* monoclinic K1 S8 Sc5 (C2/m): r²SCAN shifted to the HSE06 gap RI at 589 nm (16° from the c axis) 2.55, 589 nm refractive index along an indicatrix axis inclined at 31° to a 2.64, refractive index at 589 nm for light polarized along b 2.71
* tetragonal La2 Mg3 Y1 (P4/mmm): r2SCAN meta-GGA absorptive part of the interband relative permittivity at 0.5 eV 43, absorptive part of the interband relative permittivity at 0.75 eV 33, absorptive part of the interband relative permittivity at 1 eV 35, absorptive part of the interband relative permittivity at 1.25 eV 34, absorptive part of the interband relative permittivity at 1.5 eV 28, absorptive part of the interband relative permittivity at 2 eV 17